DFT results

[r2SCAN+D4] SbTe5 [C2]: formation energy = -0.03 eV per atom
[SCAN] MgAc2GeO6 [R-3]: formation energy = -3.13 eV per atom
[r2SCAN+rVV10] Ta8InTe [P4/nmm]: formation energy = -0.05 eV per atom
[HSE06 hybrid DFT] ordered Sr0.5Ca1.5NF [Pmmn]: formation energy = -2.01 eV per atom
[HSE06+D3] ordered GaTe0.5Se0.5 [R3m]: formation energy = -0.51 eV per atom
[optB86b-vdW] PbBi5O7(NO3)4F [P1]: formation energy = -0.94 eV per atom
[r2SCAN meta-GGA] Ti8YbO6 [C2/m]: formation energy = -2.32 eV per atom
[revTPSS] nickel monoboride (NiB) [Pnma]: formation energy = -0.29 eV per atom; vs experiment: NiB (orthorhombic, Cmcm): formation enthalpy -46.4 kJ/mol, or -0.24 eV/atom (298 K)
[HSE06 hybrid DFT] Na2Sr(O2)2 [C2/m]: formation energy = -1.41 eV per atom
[r2SCAN meta-GGA] half-Heusler RuNbSb [F-43m]: formation energy = -0.53 eV per atom
[r2SCAN+rVV10] AlGa2S4 [P-3m1]: formation energy = -0.94 eV per atom
[r2SCAN meta-GGA] Na2Sr4O10 [P21/c]: formation energy = -1.86 eV per atom
[r2SCAN meta-GGA] Ba6La3Cu6Ta3O25 [Pmmm]: formation energy = -2.60 eV per atom
[r2SCAN meta-GGA] Re2AlB2 [Cmmm]: formation energy = -0.25 eV per atom
[r2SCANh] In7Cd15Cu8CaBS32 [P1]: formation energy = -0.76 eV per atom
[r2SCAN meta-GGA] TaTiAgSrO6 [R3]: formation energy = -2.83 eV per atom
[HSE06 hybrid DFT] Sr7Ag24LiF48 [Cmm2]: formation energy = -1.92 eV per atom
[r2SCAN meta-GGA] SnZrLu [P4/nmm]: formation energy = -0.65 eV per atom
[r2SCAN meta-GGA] Zr7O13(TeO3) [P1]: formation energy = -3.36 eV per atom
[HSEsol] ordered TlMg6Zn6Te6.5Se6.5 [R3]: formation energy = -0.90 eV per atom
[r2SCAN+rVV10] MoCuIn26P26 [R3m]: formation energy = -0.25 eV per atom
[r2SCAN meta-GGA] TaHf5C4 [C2/m]: formation energy = -0.82 eV per atom
[r2SCAN+rVV10] Sn2ZrSe4 [Pbam]: formation energy = -0.91 eV per atom
[r2SCAN meta-GGA] titanium(II) oxide (TiO) [F-43m]: formation energy = -2.69 eV per atom; vs experiment: TiO (α): formation enthalpy -519 kJ/mol (298 K)
[r2SCAN+rVV10] HgNa2Te [Fm-3m]: formation energy = -0.76 eV per atom
[r2SCAN meta-GGA] NbSiP [C2/m]: formation energy = -0.48 eV per atom
[r2SCAN meta-GGA] TaZrBaNaO6 [P4/nmm]: formation energy = -3.23 eV per atom
[r2SCAN meta-GGA] Rb3Ba5TiNb3O17 [P1]: formation energy = -2.86 eV per atom
[r2SCAN+rVV10] HfTmLiSe4 [P4122]: formation energy = -1.77 eV per atom
[r2SCAN meta-GGA] MgNa2O2 [Ibam]: formation energy = -1.93 eV per atom
[r2SCAN meta-GGA] TiOs3Si2 [P-3m1]: formation energy = -0.58 eV per atom
[r2SCAN+rVV10] Hg2GeTe2Se2 [C2]: formation energy = -0.19 eV per atom